MgCd3Zn3S7 (R3m) by r²SCAN → electron effective mass 0.19 m_e
Sn3S5Te (P31m) by LDA → electron effective mass 0.31 m_e
CsAgC2 (P4/mmm) by r²SCAN+rVV10 → electron effective mass 0.46 m_e
BaHfP2O8 (P-3m1) by SOGGA11 → electron effective mass 0.82 m_e
ScInAl2N4 (P2/m) by MVS → electron effective mass 0.57 m_e
Ba2SrIn2O6 (C2/m) by r²SCAN → electron effective mass 0.48 m_e
Pb5SSe3Te (R3m) by AM05 (remark: doubtful) → electron effective mass 0.13 m_e
Be2CdZnTe4 (P3m1) by r²SCAN+D3(BJ) → electron effective mass 0.37 m_e